| Compound | System | Method | Remark | Change in formation energy at -2% biaxial strain in the (111) plane [meV] |
|---|---|---|---|---|
| 3C-Ag | W at a substitutional site (W_Ag) | PBEsol | it may have changed its form; this method missed its lab check | -6 |